First-principles data

1. reaction AlH3(N(CH3)3)* → AlH3* + N(CH3)3* on Al/Ni-terminated NiAl(110) precovered with 2.4 acac per nm², 1.64 nm² cell, acac: acetylacetonate: optB88-vdW//rev-vdW-DF2 (remark: the same calculation in rev-vdW-DF2 missed its lab check on clean surfaces' barriers) Ea from the adsorbed reactant 0.50 eV, apparent activation energy relative to the gas-phase reactant -1.28 eV